Simulation summary

Compound	Case	Functional	Remark	Bond dissociation energy at 0 K [eV]
vapor-phase W(CO)3(N2) splitting into neutral W(CO)2(N2) and CO fragments	-	PBE0-D3(BJ)//ωB97X-D3(BJ)	not checked against measurements	2.60
the gas-phase dissociation WI → W + I	-	r2SCAN-D4//ωB97X-D3(BJ)	not checked against measurements; includes a large, rough spin-orbit shift; a ground state's spin is unsure	2.91
the gas-phase dissociation Ta(allyl)Cl4 → TaCl4 + allyl	-	ωB97M-V//ωB97X-D3(BJ)	not checked against measurements	1.85
gas-phase dissociation WOCl4(NCMe) → WOCl4 + MeCN	NCMe: acetonitrile	B2GP-PLYP-D3(BJ)//ωB97X-D3(BJ)	not checked against measurements	0.79